Q: What does r²SCAN give for tetragonal YCoGe [#129]?
A: The largest atomic moment is 1.40 μB, the magnetisation is 0.00 T, the size of the spin polarisation at Fermi level is 0.00 % and the lead of parallel spins over the best other order is -38.6 meV per magnetic atom.

Task: estimate the r²SCAN result for inverse Heusler Mn₂CoSi.
Answer: magnetic moment 0.8 μB/atom

Task: estimate the r²SCAN result for hexagonal ScTiFe₃Si [#186].
Answer: magnetic moment 0.7 μB/atom

Task: estimate the r²SCAN result for triclinic Zn₃AlCrN₄ [#1] (remark: the magnetic order is undecided).
Answer: magnetic moment 0.1 μB/atom

Task: estimate the r²SCAN result for tetragonal Sc₂InO₂ [#139].
Answer: excess of the states just below the Fermi level over those just above 6 % and density of states on the side that has fewer 0.29 per eV per atom

Q: What does r²SCAN give for Ba2SrFeN3 [R-3]?
A: The volume is 21 Å³/atom.

Task: estimate the r2SCAN+rVV10 result for NbCuAu3As3 [P3].
Answer: formation energy 0.0 eV/atom

Q: What does r2SCAN+DMFT at 600 K with a fixed double counting, paramagnetic give for cubic TiNbMn₂ [#225] (double counting: fixed, bands: r2scan, kelvin: 600)?
A: The paramagnet's gap by DMFT is 0.0 eV, the mass enhancement by DMFT is 1.26, the electronic heat capacity coefficient γ by DMFT, per formula unit is 12.4 mJ/(mol K²), the paramagnet's largest lasting local moment along one axis by DMFT is 0.18 μB and the largest instantaneous local moment along one axis by DMFT is 1.77 μB.